Computed values

transition-state theory on optB88-vdW//r2SCAN+rVV10 (no better than guessing on published processes) predicts that the initial uptake of (benzene)(1,3-cyclohexadiene)ruthenium after the inhibitor (dimethylamino)trimethylsilane (100 Pa; a layer with a one-molecule gap in each cell wherever it stays) on Ru(0001) (clean) vs. a-SiO₂ (4.1 OH nm⁻²) (at 10 Pa precursor) (remark: r2SCAN+rVV10 missed its lab check on sticking probabilities; first steps on ideal surfaces, not a film's selectivity; one patch of a glass that a learned potential made; the limits are for a further step that takes 1 s or no time; the slab has a lower form; this approach missed its lab check on selectivity; uptake on Ru(0001) may be too high; uptake on SiO2 is rough) has a lower bound on the uptake rate on Ru(0001) relative to that on SiO₂ at 150 °C, as log10 of 11.0, a lower bound on the uptake rate on Ru(0001) relative to that on SiO₂ at 250 °C, as log10 of 9.9, an upper bound for the uptake rate on Ru(0001) relative to that on SiO₂, as log10, at 150 °C of 17.2 and an upper bound for the uptake rate on Ru(0001) relative to that on SiO₂, as log10, at 250 °C of 17.6.